DFT results

We ran HSE06 on Te2SeSO8 (Cm) (+3% biaxial strain in the (010) plane) and found that its theoretical band gap is 4.27 eV.
We ran HISS on Cu₃PTe₄ (P4̄3m, cubic) and found that its Poisson's ratio (Hill average) is 0.312, its longitudinal speed of sound in a polycrystal is 3.898 km/s, its transverse speed of sound in a polycrystal is 2.037 km/s and its elastic Debye temperature is 230.2 K.
When Mg3PBr3 (Pm-3m) is calculated with PBEsol, the static dielectric constant is 16.0.
When Rh₂ZnAl (Fm3̄m, cubic) is calculated with PBEsol, the density of states within about 0.2 eV of the Fermi level is 0.273 states/eV per atom, the mean Fermi velocity is 7.961 10⁵ m/s, the Drude plasma energy (mean over directions) is 6.051 eV and the resistivity times mean free path, ρλ (mean over directions) is 11.40 10⁻¹⁶ Ω m².
We ran LDA on RbSnAs (R3m, rhombohedral) (same cell size and shape as KSnAs) and found that its theoretical band gap is 0.47 eV.
When NaSrZnBi (F4̄3m, cubic) is calculated with HSE06, the theoretical smallest direct gap is 0.408 eV and the hole mass (harmonic mean over directions) is 0.201 m_e.
We ran r²SCAN+D3(BJ) on InAlO3 (Cmc21) and found that its lowest optical phonon at the zone centre (negative if imaginary) is 79.68 cm⁻¹.
We ran r²SCAN+rVV10 on SiSSe (Ima2, orthorhombic) (+2% (010) biaxial strain) (remark: doubtful: it relaxed to a cell whose proportions differ from the given one's by over 8%) and found that its volume is 26.8 Å³ per atom.